{"compound": "vacuum-separated ZrO2 (110) slab containing 6 cation planes and constructed from the nonpolar orthorhombic structure (space group Pbcn)", "system": "indexed with a = 5.0 Å, b = 5.6 Å, c = 5.2 Å, no adsorbates, symmetry imposed", "method": "LDA on r2SCAN+rVV10 geometries", "remark": "not checked against measurements", "bulk energy of the parent phase with respect to monoclinic P21/c bulk [meV per cation]": 198.1}
{"compound": "Ta4N3", "space_group": "I4/mmm", "system": "cadmium at an interstitial site, rock-salt (B1) derivative with ordered vacancies", "method": "optB86b-vdW on r2SCAN geometries", "remark": "not checked against measurements", "E_sol(Cd) vs. bulk Cd [eV]": 7.78}
{"compound": "Ir_n (n = 5) on a fluorinated α-Al2O3(0001) slab with 15.3 bridging F per nm²", "system": "most stable structure located, not reacted with the substrate", "method": "r2SCAN+rVV10", "remark": "this method missed its lab check", "binding energy per atom relative to isolated adatoms (positive = bound) [eV]": 3.50, "ΔE for detaching one adatom to infinite separation on the surface [eV]": 4.47, "formation energy per metal atom (reference: bulk metal) [eV]": 3.82, "mean adsorption energy per atom relative to free atoms (positive = exothermic) [eV]": 3.76, "splitting energy into 3-atom + 2-atom adsorbed clusters [eV]": 5.50}
{"compound": "reaction Si2H6* → 2 SiH3* on Si-terminated IrSi(011) (axes b < a < c) precovered with 5.1 F per nm²", "system": "slab cell with a surface area of 1.57 nm²", "method": "optB88-vdW//rev-vdW-DF2", "remark": "not checked against measurements; an adsorbed state may be short-lived; it may split as it lands", "Δ_rE for separately adsorbed species [eV]": -2.21}
{"compound": "the fourth transition state in the aqueous cleavage of the Si-N bond of Si(NH2)F2-N(SiH3)2 (a cluster model of silicon nitride) by HF with HCl", "system": "3 further explicit waters, etchant at 1 mol/L, its parts already together, associative path; at this point: H transfer", "method": "ωB97M-V/SMD//B3LYP-D4", "Si–N(leaving group) Wiberg bond index": 0.43, "net atomic charge of the silicon centre from intrinsic atomic orbitals [e]": 1.91, "leaving N atom charge (IAO) [e]": -1.10}
{"compound": "GaN", "system": "complex of indium incorporated on the gallium sublattice and lithium incorporated on the gallium sublattice, charge 0, spin 1, about C1 symmetry, nucleus: Ga with 4 N at 1.93 to 1.95 Å, 3.32 Å from the atom with the most spin", "method": "r2SCAN on HSE06 geometries", "remark": "the isotropic part lacks core polarization; in a test radical the isotropic part was over 25% off the all-electron value", "A_iso(⁶⁹Ga) [MHz]": -48.1, "b(⁶⁹Ga) (axial hf term, A∥ = a + 2b) [MHz]": -0.64}
{"compound": "amorphous SiO2 with 4.1 OH per nm²", "system": "band of the Si-O stretch of OH bonded to Si (mixed with the bend of OH bonded to Si; motion of the slab's own bonds; the higher in wavenumber of 2 such; one mode per cell) at the reacting site after the step O-H* + SiMe3(OEt) → O-SiMe2(OEt)* + CH4, 1.5 nm² cell", "method": "r2SCAN+rVV10", "remark": "such values missed their lab check in r2SCAN+rVV10; one small patch, and a learned potential made the glass; the product may have lower forms", "harmonic vibrational frequency [1/cm]": 1001}
{"compound": "single Pt adatom on Pt(111) at an I coverage of 0.25 ML", "method": "PBEsol", "remark": "the same calculation in r2SCAN+rVV10 missed its lab check on metal adatoms; the adatom is metastable, as it's lower once it enters or rearranges the surface; the added element's arrangement is assumed", "adatom binding energy relative to the free atom (negative = bound) [eV]": -5.790}
{"compound": "Co", "space_group": "P63/mmc", "system": "decohesion between adjacent (01-12) planes, bulk interplanar distance at the cut d = 0.97 Å", "method": "r2SCAN on rescaled PBEsol geometries", "remark": "not checked against measurements", "relaxed W_sep (1×1 cell, total for the two surfaces) [J/m2]": 5.26, "unrelaxed cleavage energy (total for both faces) [J/m2]": 5.37, "maximum traction under rigid separation (estimated at the PBEsol peak-traction opening) [GPa]": 31.7}
{"compound": "Ga on W's site in amorphous WSi2", "system": "mean over sites", "method": "PBEsol on r2SCAN geometries", "remark": "not checked against measurements; a learned potential made the glass; sites were chosen for an easy hop of the host's atom", "energy barrier for hopping into an adjacent W vacancy [eV]": 0.57}
{"compound": "hydroxylated (0001) slab of hexagonal La2O3 (OH coverage: 10.0 nm⁻²)", "system": "N atom (in C6H6N; bonded to H and C, and to 2 La of the surface) of the adsorbed product of the step OH* + aniline → NHPh* + H2O, adsorbed at an areal density of 0.83/nm²", "method": "r2SCAN on r2SCAN+rVV10 geometries", "remark": "one of several forms of this termination; the surface is metastable, as it has a lower form; the product may have lower forms; a little less sure, as it converged slowly", "Bader atomic charge q(N) in the core-hole final state, hole charge counted [e]": -1.28, "ΔN_Bader of the adsorbate (core-hole state minus ground state, overestimates charge transfer)": 0.20}
{"compound": "Mo(NH3)(PF3)* → Mo(PF3)* + NH3* on the Mo/N-terminated β-Mo2N(001) surface", "method": "harmonic transition-state theory on RPBE//rev-vdW-DF2", "remark": "the program warned about an electronic state", "log10(k_rev/s⁻¹) at 300 °C, per site at unit coverages": 8.4}
{"compound": "glassy InGaZnO4", "system": "reaction Zn-O + H2 → Zn-H + H-O of one molecule with one Zn-O bond, one reaction site selected for a low transition state, bond length 2.05 Å, 4 O on the attacked Zn, 2 Ga and 2 Zn on the leaving O, angles to that bond at O of 99°, 113° and 126°", "method": "PBE0-D3(BJ) on r2SCAN+rVV10 geometries", "remark": "not checked against measurements; a learned potential made the glass; the search is unsure in glasses with a metal", "energy of the pre-reaction complex relative to the gas-phase molecule and the bare glass [eV]": -0.12}
{"compound": "pristine tantalum (110) substrate", "system": "C atom (in CH3; bonded to 3 H, and to 3 Ta of the surface) of the adsorbed product of the step GaMe3 → GaMe2* + Me*, adsorbed at an areal density of 0.81/nm²", "method": "r2SCAN ΔSCF on r2SCAN+rVV10 geometries", "remark": "not checked against measurements; the product may have lower forms", "C 1s CLS (ref.: C bonded to 3 H and Ga in GaMe3 gas, WF of adsorbate-free surface added) [eV]": -0.47, "initial-state part of the C 1s shift (relative to C bonded to 3 H and Ga in gaseous GaMe3, after adding the adsorbate-free surface's work function) [eV]": 2.52, "final-state (screening) part of the C 1s shift (relative to C bonded to 3 H and Ga in gaseous GaMe3, after adding the adsorbate-free surface's work function) [eV]": -2.99}
{"compound": "ordered Mg0.5Zn0.5Se", "space_group": "P-4m2", "system": "potassium incorporated on the zinc sublattice, alloy with an ordered atomic arrangement", "method": "r2SCAN+rVV10 with HSE06 band edges + a polaron self-interaction correction", "remark": "this method missed its lab check on levels", "ZPL energy for electron capture by the 0 charge state [eV]": 2.02, "structural relaxation energy after a defect of charge 0 captures an electron [eV]": 0.39, "⟨ħω⟩ (e⁻ capture, initial q = 0) [meV]": 28, "lower bound on the Huang–Rhys factor S for electron capture in charge state 0": 14.3, "configuration-coordinate crossing-point barrier for electron capture by the 0 charge state [eV]": 1.67, "photoluminescence linewidth at 300 K for recombination of a conduction-band electron with the defect in charge state 0 [eV]": 0.35}
{"compound": "amorphous Al2O3 on amorphous In3GaZn2O8", "system": "In atom (bonded to 6 O at 1.99 to 2.46 Å; 3.6 Å from the defect's centre; 6.6 Å into the amorphous In3GaZn2O8 from the other interface) at an O vacancy (charge +2; 6.8 Å into the amorphous In3GaZn2O8 from the interface) in a stack", "method": "r2SCAN ΔSCF on HSE06 geometries", "remark": "atoms' shifts narrowly missed their lab check; one small model of the interface; includes a wider rearrangement of the stack; an unsure alignment", "In 3d binding energy shift relative to the average inside the defect-free amorphous In3GaZn2O8 [eV]": 0.27}